First-principles data

Task: estimate the HISS result for an O vacancy next to 2 substitutional N on 2 neighboring O sites, near the interface of amorphous SiO2 on amorphous InGaZnO4 (d_int = 6.4 Å (in a-InGaZnO4, from interface #1)) (remark: one site in one model; a metastable level in HSE06; a nearby site is lower; a lower state of another sort isn't counted; includes a wider rearrangement of the stack; an unsure charge correction; the same calculation in HSE06 missed its lab check).
Answer: transition level above valence band of amorphous InGaZnO4 (+4/+3) 1.43 eV